First-principles data

PBEsol with the coupling to phonons run on ScCoB4 (space group Pbam) finished: Sommerfeld coefficient γ = 6.18 mJ/(mol K²)